According to vdW-DF, HfTiVSi6 [Cm] has a cell volume per atom of 15 A^3/atom.